First-principles data

Within r2SCAN meta-GGA, tetragonal NH$_4$In$_4$I$_5$ (space group P$\bar{4}$) is found to have a bulk modulus B$_0$ of 12 GPa.

cubic TiOS (space group P2$_1$3) (carriers: holes) was studied in full matrix elements in PBEsol, on HSE06's bands, where its mobility of holes computed using the full matrix elements equals 70 cm²/Vs.

a (211)-oriented cubic Laves phase ZrCr$_2$ surface (treated as non-magnetic) was studied in DFT (PBEsol), where its work function φ equals 3.77 eV.

a (02$\bar{2}$1)-oriented rhombohedral WMoO$_6$ surface (space group R3) was studied in r²SCAN+U, where its surface energy γ equals 0.75 J/m^2.